Q: What does PBEsol give for the band of the Si-O stretch of OH bonded to Si (mixed with the motion of the slab's own bonds; one mode per cell) at the reacting site before the step O-HfCl3* + H2S → O-HfCl2(SH)* + HCl (earlier: HfCl4 binds at O-H and loses Cl as HCl) on α-cristobalite SiO2(101) with 4.9 single silanols per nm² (1.6 nm² cell) (remark: such values missed their lab check in r2SCAN+rVV10)?
A: The harmonic wavenumber is 953 cm-1.

Q: What does PBEsol give for the band of the bend of SiH bonded to three Si (4 modes per cell) beside the reacting site before the step Si2H6(g) → SiH3* + SiH3* (at two bonded surface atoms (bare Ge and bare Ge)) on H-terminated Si(110) (apart from the reaction site) (computational cell 1.3 nm² in area)?
A: The harmonic wavenumber (intensity-weighted mean) is 590 cm-1.

Task: estimate the PBEsol result for the band of the C-C stretch of CH3 bonded to C (mixed with the rock of CH3 bonded to C; skeletal bend at C bonded to three C and N; the highest in wavenumber of 3 such; 4 modes per cell) at the reacting site after the step N-H* + Mo(NtBu)2(NMe2)2 → N-Mo(NtBu)2(NMe2)* + HNMe2 on β-Si3N4(0001) with 6.0 NH2/nm² and 6.0 NH/nm² (computational cell 1.5 nm² in area) (remark: such values missed their lab check in r2SCAN+rVV10; the product may have lower forms).
Answer: harmonic wavenumber (intensity-weighted mean) 1194 cm-1

Task: estimate the r²SCAN+rVV10 result for the band of the symmetric Si-C stretch of CH3 bonded to Mo and Si (one mode per cell) at the reacting site after the step SiHMe3 → SiMe3* + H* on bare Mo(110) surface (computational cell 1.1 nm² in area) (remark: such values missed their lab check in r2SCAN+rVV10; the product may have lower forms).
Answer: harmonic wavenumber 593 cm-1

Q: What does r²SCAN give for the Be_{Si} defect in 4H-carborundum (P63mc) (4H polytype, charge -1, Cs symmetry, local vibrational mode: the highest of 3, in a phonon gap) (remark: its lab check passed, but had no case like this)?
A: The harmonic wavenumber is 710 cm-1.

Q: What does PBEsol give for the band of the Mo-Cl stretch of Cl bonded to Mo (mixed with the W-O stretch of O bonded to Mo and W; one mode per cell) at the reacting site after the step MoO2Cl2 → MoO2Cl* + Cl* on bare monoclinic WO3(001) (1.1 nm² cell) (remark: such values missed their lab check in r2SCAN+rVV10; the product may have lower forms)?
A: The harmonic wavenumber is 468 cm-1.

Q: What does r²SCAN+rVV10 give for the band of the O-H stretch of OH bonded to two Hf (3 modes per cell) at the reacting site before the step O-H* + MoO2Cl2 → O-MoO2Cl* + HCl on hydroxylated m-HfO2(001) (7.6 μ-OH per nm²) (computational cell 1.1 nm² in area) (remark: such values missed their lab check in r2SCAN+rVV10)?
A: The harmonic wavenumber (intensity-weighted mean) is 3819 cm-1, the anharmonic wavenumber (Morse estimate) is 3633 cm-1 and the harmonic wavenumber with D in place of H is 2780 cm-1.

Q: What does r²SCAN+rVV10 give for a gain peak (mostly the C-O stretch of CO bonded to W; the higher in wavenumber of 2 such) in the infrared difference spectrum (after less before, reacting groups only, field normal to the surface, 20 cm-1 line width) of the step W(CO)5* → W(CO)4* + CO* (earlier: W(CO)6 dissociates at its bond to CO) on bare Ru(0001) (1.0 nm² cell) (remark: such values missed their lab check in r2SCAN+rVV10; the product may have lower forms)?
A: The harmonic wavenumber is 2094 cm-1.

Q: What does PBEsol give for the band of the rock of CH3 bonded to C (mixed with the bend of OH bonded to two Al; 5 modes per cell) at the reacting site after the step Ru(dmbd)(CO)3 → Ru(dmbd)(CO)2* + CO (dmbd = 2,3-dimethylbutadiene) on hydroxylated α-Al2O3(0001) surface with 15.3 bridging OH groups per nm² (computational cell 1.4 nm² in area) (remark: such values missed their lab check in r2SCAN+rVV10; the product may have lower forms)?
A: The harmonic wavenumber (intensity-weighted mean) is 976 cm-1.

Q: What does HSE06 at r²SCAN's lattice give for Ge on In's site next to N on O's site in bixbyite In2O3 (Ia-3) (charge +3, C1 symmetry, local vibrational mode: the highest of 2, mainly a stretch of O-N) (remark: its lab check passed, but had no case like this)?
A: The harmonic wavenumber is 1175 cm-1.

Q: What does r²SCAN give for the Sn_{Zn}–Al_{Zn} center in wurtzite zinc monoxide (P63mc) (charge +1, Cs symmetry, local vibrational mode: the 6th highest of 7, in a phonon gap) (remark: its lab check passed, but had no case like this; the structure may be metastable in r2SCAN)?
A: The harmonic wavenumber is 309 cm-1.

Q: What does RPBE at r²SCAN's lattice give for the B_{Be}–B_{Be} center in bromellite (beryllium monoxide) (charge 0, C1 symmetry, local vibrational mode: the 2nd highest of 2, shared by the defect's B and B) (remark: its lab check passed, but had no case like this; may lie within the host's longitudinal optical band)?
A: The harmonic wavenumber is 1082 cm-1.

Q: What does r²SCAN give for the V_{O}–B_{Mg} center in cubic magnesium monoxide (Fm-3m) (charge +2, Cs symmetry, local vibrational mode: the highest of 4) (remark: its lab check passed, but had no case like this)?
A: The harmonic wavenumber is 1155 cm-1, the harmonic wavenumber (¹⁰B in place of ¹¹B at the defect's B) is 1197 cm-1 and the harmonic wavenumber (¹⁸O in place of ¹⁶O at an O 1.40 Å from the defect's B) is 1146 cm-1.

Q: What does r²SCAN give for Ti on Al's site next to interstitial H in wurtzite AlN (P63mc) (charge -1, Cs symmetry, local vibrational mode: the 3rd highest of 3)?
A: The harmonic wavenumber is 1236 cm-1 and the harmonic wavenumber (D in place of the defect's H) is 914 cm-1.

Task: estimate the rev-vdW-DF2 result for the band of the Sn-Cl stretch of Cl bonded to Sn (one mode per cell) at the reacting site after the step MoO2Cl2 → MoO2Cl* + Cl* on bare rutile SnO2(110) (1.3 nm² cell) (remark: such values missed their lab check in r2SCAN+rVV10; the product may have lower forms; less sure, as it couples to atoms that were held).
Answer: harmonic wavenumber 335 cm-1

Q: What does RPBE at r²SCAN's lattice give for the Te_{As}–Si_{Al} center in zinc-blende aluminium arsenide (charge 0, C3v symmetry, local vibrational mode: the 2nd highest of 3, mostly of atoms other than the defect's Si, 2-fold degenerate, in a phonon gap) (remark: its lab check passed, but had no case like this)?
A: The harmonic wavenumber (64-site cell, one k-point) is 308 cm-1.

Task: estimate the rev-vdW-DF2 result for the band of the Al-O stretch of OH bonded to Al (mixed with the skeletal bend at Ga bonded to five O; the lower in wavenumber of 2 such; one mode per cell) at the reacting site after the step O-AlMe(OiPr)* + H2O → O-Al(OH)(OiPr)* + CH4 (earlier: AlMe2(OiPr) monomer binds at O-H and loses Me as CH4) on a-InGaZnO4 surface at a coverage of 6.9 OH/nm² (computational cell 1.2 nm² in area) (remark: such values missed their lab check in r2SCAN+rVV10; one small patch, and a learned potential made the glass; the product may have lower forms).
Answer: harmonic wavenumber 763 cm-1

Task: estimate the RPBE result for the N_{Ge}–Al_{Ge} center in diamond-cubic germanium (at the measured lattice, charge 0, C3v symmetry, local vibrational mode: the 3rd highest of 4, shared by the defect's N and Al, 2-fold degenerate).
Answer: harmonic wavenumber (64-site cell, one k-point) 335 cm-1

Task: estimate the rev-vdW-DF2 result for the band of the bend of SiH bonded to Ge and two Si (mixed with the bend of SiH bonded to three Si; 2 modes per cell) at the reacting site before the step H* + H* → H2(g) (at the two atoms of one dimer (Si-H and Si-H)) on otherwise clean Si0.75Ge0.25(001)-2×1 (2.4 nm² cell).
Answer: harmonic wavenumber (intensity-weighted mean) 584 cm-1

Task: estimate the r²SCAN+rVV10 result for the band of the Ga-N stretch of N bonded to three Ga and Hf (one mode per cell) at the reacting site after the step Hf(NMe2)4 → Hf(NMe2)3* + NMe2* on bare GaN(10-10) surface with no adsorbates (computational cell 1.0 nm² in area) (remark: the product may have lower forms).
Answer: harmonic wavenumber 538 cm-1 and harmonic wavenumber with D in place of H 533 cm-1

Task: estimate the HSE06 at r²SCAN's lattice result for the S_{As}–N_{As} center in cubic gallium monoarsenide (charge +1, Cs symmetry, local vibrational mode: the highest of 3) (remark: the cell may be too small).
Answer: harmonic wavenumber (64-site cell, one k-point) 475 cm-1